Computed values

Formula & Space group & System & experiment & Theory & Remark & Result \\
\hline
TlCrAsO6 & C2 & temperature: 300 & - & Boltzmann equation in PET-OMat, on a structure that the potential relaxed and DFT didn't & without scattering by spins & average lattice thermal conductivity at 300 K from the Boltzmann transport equation with a machine-learned potential 4.03 W/(m·K); MLIP-BTE lattice thermal conductivity κ_L in the best-conducting direction at 300 K 4.45 W/(m·K); min. principal κ_L (300 K, BTE, MLIP) 3.26 W/(m·K); lattice thermal conductivity anisotropy ratio κ_max/κ_min at 300 K (BTE, machine-learned potential) 1.37; orientation-averaged phonon thermal conductivity at 300 K excluding phonon-isotope scattering (BTE with MLIP force constants) 4.03 W/(m·K); κ_ph(300 K) along a from Boltzmann transport with a machine-learned force field 4.37 W/(m·K) \\
CaVO₂ & R3̄m & temperature: 300 & - & Boltzmann equation in PET-OMat, on a structure that the potential relaxed and DFT didn't & without scattering by spins & average lattice thermal conductivity at 300 K from the Boltzmann transport equation with a machine-learned potential 21.41 W/(m·K); MLIP-BTE lattice thermal conductivity κ_L in the best-conducting direction at 300 K 23.18 W/(m·K); min. principal κ_L (300 K, BTE, MLIP) 17.86 W/(m·K); lattice thermal conductivity anisotropy ratio κ_max/κ_min at 300 K (BTE, machine-learned potential) 1.30; orientation-averaged phonon thermal conductivity at 300 K excluding phonon-isotope scattering (BTE with MLIP force constants) 21.88 W/(m·K); κ_ph(300 K) along a from Boltzmann transport with a machine-learned force field 23.18 W/(m·K) \\
lithium nickel vanadate (LiNiVO₄) & P4₁22 & temperature: 300 & - & Boltzmann equation in PET-OMat, on a structure that the potential relaxed and DFT didn't & without scattering by spins & average lattice thermal conductivity at 300 K from the Boltzmann transport equation with a machine-learned potential 4.22 W/(m·K); MLIP-BTE lattice thermal conductivity κ_L in the best-conducting direction at 300 K 4.44 W/(m·K); min. principal κ_L (300 K, BTE, MLIP) 4.11 W/(m·K); lattice thermal conductivity anisotropy ratio κ_max/κ_min at 300 K (BTE, machine-learned potential) 1.08; orientation-averaged phonon thermal conductivity at 300 K excluding phonon-isotope scattering (BTE with MLIP force constants) 4.24 W/(m·K); κ_ph(300 K) along a from Boltzmann transport with a machine-learned force field 4.11 W/(m·K) \\
anhydrous zinc sulfate (ZnSO₄) & Cmcm & temperature: 300 & - & Boltzmann equation in PET-MAD, on a structure that the potential relaxed and DFT didn't & - & average lattice thermal conductivity at 300 K from the Boltzmann transport equation with a machine-learned potential 2.84 W/(m·K); MLIP-BTE lattice thermal conductivity κ_L in the best-conducting direction at 300 K 3.48 W/(m·K); min. principal κ_L (300 K, BTE, MLIP) 2.15 W/(m·K); lattice thermal conductivity anisotropy ratio κ_max/κ_min at 300 K (BTE, machine-learned potential) 1.62; orientation-averaged phonon thermal conductivity at 300 K excluding phonon-isotope scattering (BTE with MLIP force constants) 2.88 W/(m·K); avg. phonon linewidth/frequency (300 K, BTE, ML potential) 4.11 % \\
Mg3Nb2O8 & C2/c & temperature: 300 & - & Boltzmann equation in PET-OMat, on a structure that the potential relaxed and DFT didn't & - & average lattice thermal conductivity at 300 K from the Boltzmann transport equation with a machine-learned potential 4.50 W/(m·K); MLIP-BTE lattice thermal conductivity κ_L in the best-conducting direction at 300 K 6.15 W/(m·K); min. principal κ_L (300 K, BTE, MLIP) 3.64 W/(m·K); lattice thermal conductivity anisotropy ratio κ_max/κ_min at 300 K (BTE, machine-learned potential) 1.69; orientation-averaged phonon thermal conductivity at 300 K excluding phonon-isotope scattering (BTE with MLIP force constants) 4.52 W/(m·K); avg. phonon linewidth/frequency (300 K, BTE, ML potential) 1.80 % \\
EuY2O4 & Fd-3m & temperature: 300, grain: 20 & - & Boltzmann equation in PET-OMat, on a structure that the potential relaxed and DFT didn't & without scattering by spins & average lattice thermal conductivity at 300 K from the Boltzmann transport equation with a machine-learned potential 8.13 W/(m·K); MLIP-BTE lattice thermal conductivity κ_L in the best-conducting direction at 300 K 8.13 W/(m·K); min. principal κ_L (300 K, BTE, MLIP) 8.13 W/(m·K); lattice thermal conductivity anisotropy ratio κ_max/κ_min at 300 K (BTE, machine-learned potential) 1.00; orientation-averaged phonon thermal conductivity at 300 K excluding phonon-isotope scattering (BTE with MLIP force constants) 8.15 W/(m·K); κ_ph(300 K) along a from Boltzmann transport with a machine-learned force field 8.13 W/(m·K) \\
bismuth tetroxide (BiO₂) & C2/c & temperature: 300 & - & Boltzmann equation in PET-MAD, on a structure that the potential relaxed and DFT didn't & - & average lattice thermal conductivity at 300 K from the Boltzmann transport equation with a machine-learned potential 4.48 W/(m·K); MLIP-BTE lattice thermal conductivity κ_L in the best-conducting direction at 300 K 5.99 W/(m·K); min. principal κ_L (300 K, BTE, MLIP) 3.44 W/(m·K); lattice thermal conductivity anisotropy ratio κ_max/κ_min at 300 K (BTE, machine-learned potential) 1.74; orientation-averaged phonon thermal conductivity at 300 K excluding phonon-isotope scattering (BTE with MLIP force constants) 4.49 W/(m·K); avg. phonon linewidth/frequency (300 K, BTE, ML potential) 2.13 % \\
Mo₃Se₃Br & R3̄ & temperature: 300 & - & Boltzmann equation in PET-OMat, on a structure that the potential relaxed and DFT didn't & without scattering by electrons or spins; metallic, and in good metals electrons carry most of the heat; the lattice part leaves out scattering by electrons, so may be too high & average lattice thermal conductivity at 300 K from the Boltzmann transport equation with a machine-learned potential 3.73 W/(m·K); MLIP-BTE lattice thermal conductivity κ_L in the best-conducting direction at 300 K 4.00 W/(m·K); min. principal κ_L (300 K, BTE, MLIP) 3.60 W/(m·K); lattice thermal conductivity anisotropy ratio κ_max/κ_min at 300 K (BTE, machine-learned potential) 1.11; orientation-averaged phonon thermal conductivity at 300 K excluding phonon-isotope scattering (BTE with MLIP force constants) 3.77 W/(m·K); κ_ph(300 K) along a from Boltzmann transport with a machine-learned force field 3.60 W/(m·K) \\
AGS (AgGaS₂) & I4̄2d & temperature: 300 & thermal conductivity 0.015 W/(cm K) (chalcopyrite) & Boltzmann equation in PET-MAD, on a structure that the potential relaxed and DFT didn't & - & average lattice thermal conductivity at 300 K from the Boltzmann transport equation with a machine-learned potential 0.87 W/(m·K); MLIP-BTE lattice thermal conductivity κ_L in the best-conducting direction at 300 K 0.88 W/(m·K); min. principal κ_L (300 K, BTE, MLIP) 0.86 W/(m·K); lattice thermal conductivity anisotropy ratio κ_max/κ_min at 300 K (BTE, machine-learned potential) 1.03; orientation-averaged phonon thermal conductivity at 300 K excluding phonon-isotope scattering (BTE with MLIP force constants) 0.88 W/(m·K); avg. phonon linewidth/frequency (300 K, BTE, ML potential) 4.06 % \\
CuCd₂GaSe₄ & I4̄2m & temperature: 300, grain: 20 & - & Boltzmann equation in PET-MAD, on a structure that the potential relaxed and DFT didn't & - & average lattice thermal conductivity at 300 K from the Boltzmann transport equation with a machine-learned potential 3.87 W/(m·K); MLIP-BTE lattice thermal conductivity κ_L in the best-conducting direction at 300 K 3.87 W/(m·K); min. principal κ_L (300 K, BTE, MLIP) 3.86 W/(m·K); lattice thermal conductivity anisotropy ratio κ_max/κ_min at 300 K (BTE, machine-learned potential) 1.00; orientation-averaged phonon thermal conductivity at 300 K excluding phonon-isotope scattering (BTE with MLIP force constants) 3.90 W/(m·K); avg. phonon linewidth/frequency (300 K, BTE, ML potential) 3.28 % \\
Ga2VO4 & P4122 & temperature: 300, grain: 50 & - & Boltzmann equation in PET-OMat, on a structure that the potential relaxed and DFT didn't & without scattering by spins & average lattice thermal conductivity at 300 K from the Boltzmann transport equation with a machine-learned potential 17.89 W/(m·K); MLIP-BTE lattice thermal conductivity κ_L in the best-conducting direction at 300 K 18.52 W/(m·K); min. principal κ_L (300 K, BTE, MLIP) 17.57 W/(m·K); lattice thermal conductivity anisotropy ratio κ_max/κ_min at 300 K (BTE, machine-learned potential) 1.05; orientation-averaged phonon thermal conductivity at 300 K excluding phonon-isotope scattering (BTE with MLIP force constants) 18.02 W/(m·K); κ_ph(300 K) along a from Boltzmann transport with a machine-learned force field 17.57 W/(m·K) \\
HfTaWN₅ & Cmc2₁ & temperature: 300 & - & Boltzmann equation in PET-MAD, on a structure that the potential relaxed and DFT didn't & - & average lattice thermal conductivity at 300 K from the Boltzmann transport equation with a machine-learned potential 4.50 W/(m·K); MLIP-BTE lattice thermal conductivity κ_L in the best-conducting direction at 300 K 7.45 W/(m·K); min. principal κ_L (300 K, BTE, MLIP) 2.73 W/(m·K); lattice thermal conductivity anisotropy ratio κ_max/κ_min at 300 K (BTE, machine-learned potential) 2.73; orientation-averaged phonon thermal conductivity at 300 K excluding phonon-isotope scattering (BTE with MLIP force constants) 4.50 W/(m·K); avg. phonon linewidth/frequency (300 K, BTE, ML potential) 3.52 % \\